First-principles data

RPBE//rev-vdW-DF2 gives the reaction RhI3* → RhI2* + I* on Si-terminated MnP-type RhSi(011) (axes b < a < c) an activation barrier from the adsorbed reactant of 0.25 eV and an energy of the transition state relative to the gas-phase reactant of -3.24 eV.